Simulation summary

We ran HSE06+D3 on GaS (gallium monosulfide) (R-3m) and found that its lowest optical-branch frequency at the BZ center (negative for an imaginary mode) is 75.77 cm⁻¹.
We ran LDA on V2WTi2 (R-3m) and found that its theoretical band-gap energy is 0.00 eV.